Crystal & Space group & Functional & Niobium 4d occupation number per atom & Niobium 4d band centre (filled states only, valence band top at zero) [eV] & Silicon 3p occupation number per atom & Selenium 4p occupation number per atom & Selenium 4p band centre (filled states only, valence band top at zero) [eV] \\
\hline
Nb$_4$SiSe$_8$ & R3m & r²SCAN & 4.1 & -2.51 & 2.2 & 4.4 & -3.49 \\